- Sc5YN6 (Pmmm, #47): r2SCAN volumetric mass density 4.578 g/cm³, avg. NN distance rNN 2.260 angstrom, a-axis length 3.232 angstrom, cell parameter along the b axis 4.591 angstrom, unit cell dimension c 9.721 angstrom, average distance from the Y site to its 6 nearest neighbors 2.344 angstrom
- K2CdThS4 (P2/m, #10): r2SCAN volumetric mass density 4.299 g/cm³, avg. NN distance rNN 2.876 angstrom, a-axis length 6.988 angstrom, cell parameter along the b axis 4.137 angstrom, unit cell dimension c 7.781 angstrom, lattice parameter β (conventional cell) 108.9 degrees
- Er2PdAg (P4/mmm, #123): PBEsol volumetric mass density 10.53 g/cm³, avg. NN distance rNN 3.018 angstrom, a-axis length 3.500 angstrom, unit cell dimension c 7.067 angstrom, average distance from the Er site to its 14 nearest neighbors 3.243 angstrom
- RbNaLi2Se2 (P4mm, #99): r2SCAN volumetric mass density 3.138 g/cm³, avg. NN distance rNN 2.785 angstrom, a-axis length 4.334 angstrom, unit cell dimension c 7.896 angstrom, average distance from the Se site to its 4 nearest neighbors 2.609 angstrom
- TiTeHBr (R3m, #160): r²SCAN+D3(BJ) volumetric mass density 5.693 g/cm³, avg. NN distance rNN 2.362 angstrom, a-axis length 3.484 angstrom, unit cell dimension c 21.35 angstrom, average distance from the Ti site to its 3 nearest neighbors 2.012 angstrom
- InGa2SbAs2 (Cm, #8): r2SCAN volumetric mass density 5.477 g/cm³, avg. NN distance rNN 2.517 angstrom, a-axis length 13.95 angstrom, cell parameter along the b axis 4.219 angstrom, unit cell dimension c 5.985 angstrom, lattice parameter β (conventional cell) 115.1 degrees
- Na2LiS3 (Cm, #8): r2SCAN volumetric mass density 1.870 g/cm³, avg. NN distance rNN 2.397 angstrom, a-axis length 7.712 angstrom, cell parameter along the b axis 14.50 angstrom, unit cell dimension c 5.371 angstrom, lattice parameter β (conventional cell) 118.1 degrees
- TiTaCr4 (F-43m), -2% biaxial strain in the (110) plane: r2SCAN volumetric mass density 9.192 g/cm³, avg. NN distance rNN 2.519 angstrom, shortest Ti nearest-neighbour distance 2.781 angstrom, distance from Ti to its farthest first-shell neighbor 2.987 angstrom, ε⊥ (normal to the (110) plane) 1.992 %
- SrPb2Te3 (P-3m1): r2SCAN volumetric mass density 6.795 g/cm³, avg. NN distance rNN 3.294 angstrom, a-axis length 4.668 angstrom, unit cell dimension c 11.46 angstrom, average distance from the Te site to its 6 nearest neighbors 3.303 angstrom
- NbTi3C2 (Pm, #6): r2SCAN volumetric mass density 5.372 g/cm³, avg. NN distance rNN 2.113 angstrom, a-axis length 5.161 angstrom, cell parameter along the b axis 3.099 angstrom, unit cell dimension c 5.356 angstrom, lattice parameter β (conventional cell) 109.9 degrees
- CaMgK2I6 (Pm, #6): r²SCAN+rVV10 volumetric mass density 3.848 g/cm³, avg. NN distance rNN 3.061 angstrom, a-axis length 8.564 angstrom, cell parameter along the b axis 4.443 angstrom, unit cell dimension c 10.41 angstrom, lattice parameter β (conventional cell) 100.1 degrees
- BaAl2PtAu (I4mm, #107): r2SCAN volumetric mass density 8.601 g/cm³, avg. NN distance rNN 2.717 angstrom, a-axis length 4.359 angstrom, unit cell dimension c 11.86 angstrom, average distance from the Al site to its 8 nearest neighbors 2.823 angstrom
- Ge3Pb5 (R3m, #160): r2SCAN volumetric mass density 7.581 g/cm³, avg. NN distance rNN 2.754 angstrom, a-axis length 4.533 angstrom, unit cell dimension c 46.31 angstrom, average distance from the Pb site to its 4 nearest neighbors 2.895 angstrom
- zinc-blende MgSe (F-43m), -1.5% biaxial strain in the (110) plane: r2SCAN volumetric mass density 3.329 g/cm³, avg. NN distance rNN 2.553 angstrom, shortest Se nearest-neighbour distance 2.553 angstrom, distance from Se to its farthest first-shell neighbor 2.564 angstrom, ε⊥ (normal to the (110) plane) 1.397 % [experiment: unstrained MgSe (cubic): density = 4.2 g/cm³]
- SrCa2As2 (P-3m1, #164): r2SCAN volumetric mass density 3.434 g/cm³, avg. NN distance rNN 2.994 angstrom, a-axis length 4.818 angstrom, unit cell dimension c 7.642 angstrom, average distance from the As site to its 7 nearest neighbors 3.120 angstrom
- InGa2AlN2As2 (Cm, #8): r2SCAN volumetric mass density 5.584 g/cm³, avg. NN distance rNN 2.099 angstrom, a-axis length 12.28 angstrom, cell parameter along the b axis 3.599 angstrom, unit cell dimension c 6.334 angstrom, lattice parameter β (conventional cell) 102.7 degrees